Calculated properties

TiW₂C₂ (#71) was studied in OFR2, where its heat of formation equals -0.37 eV atom⁻¹.
Within PBEsol+D3(BJ), KZn₂AlS₄ (#121) (remark: doubtful: it includes the strain energy of another functional's geometry) is found to have a heat of formation of -0.98 eV atom⁻¹.
Within r2SCAN, ScHfPtPd (#216) is found to have a heat of formation of -0.99 eV atom⁻¹.
Within LDA, TlCu₃Se₂ (#12) is found to have a heat of formation of -0.11 eV atom⁻¹.